DFT results

IrCoCu2Al4 (Cmm2), Fe substituting for Co, 1 in 4 by RPBE -> N(E) within ~0.4 eV of EF 0.134 states/eV per atom
InBN₂ (P4̄m2) by DFT-PBE -> calculated electronic band gap 0.81 eV
(010) Ta₃CN₂ surface (Amm2), 4.5 Å film by DFT-r2SCAN -> surface energy σ 3.70 J/m2
TaNbN (P3m1) by DFT-PBEsol -> a-axis lattice constant 3.098 Å, c-axis length 4.806 Å